Computed values

Crystal  Case  Functional  Remark  ΔEFS of a substitutional solute, bulk CuAl2 site to CuAl2 fracture surface (negative if bound) [eV]
S substituting for Cu at the metastable form of the coincidence interface of Al-terminated θ-CuAl2(001) with Ta-terminated WC-type TaN(0001)  one solute atom per 1.08 nm², matched at 3:15 surface cells, rotated by 15°, TaN strained by 0.1% and -3.7%  DFT-r2SCAN  not checked against measurements; an idealized interface, with no sites tried inside the TaN; the clean interface may be only metastable; a lower, rearranged form isn't counted; the host has moments that may be an artifact; the conductor would break within itself first; the fracture surfaces are metastable  -2.58